DFT results

Formula, Space group, System, Functional, Formation energy from the elements [eV atom⁻¹]
LiRh2Bi6 intermetallic, No. 148, -, r²SCAN+D4, -0.2
CuBaSi2P3, No. 11, -, r2SCAN, -0.6
KCrO2F3, Pmm2, -, r²SCAN+rVV10, -2.3
Ti2VFe4Al intermetallic, No. 166, -, r2SCAN, -0.2
BaZnBiSb, Cmcm, no spin, r2SCAN, -0.7
CrV2F6, P21/c, -, r²SCAN+U+rVV10, -2.9
radium barium chloride Ra2BaCl6, No. 189, -, r²SCAN+rVV10, -3.0
lithium manganese oxide Li2MnO2, No. 139, -, r2SCAN, -1.6
vanadium rhenium oxide VReO6, No. 7, -, r²SCAN+rVV10, -2.0
Mg2RbHTe2, No. 123, -, r²SCAN+rVV10, -0.9
vanadium tungsten oxide VWO4, No. 109, -, r²SCAN+rVV10, -2.5
rubidium mercury chloride RbHgCl3, No. 221, -, r²SCAN+rVV10, -1.4
ClF5 (chlorine pentafluoride), No. 62, non-spin-polarized, r2SCAN, -0.7
Ba3Ge15Si8, No. 131, -, r2SCAN, -0.1
RhPSe, No. 29, -, r²SCAN+rVV10, -0.8
BaPdSn3, I4mm, -, PBE, -0.6